| Compound | Symmetry | System | Theory | Remark | Change in defect formation energy at -1% strain under uniaxial stress along [110] for charge state 0, most favorable orientation [meV] |
|---|---|---|---|---|---|
| 3C-carborundum | F4̄3m | B at the C position, ground-state configuration in each charge state | DFT-HSE06 | it may have changed its form; not checked against measurements | -21 |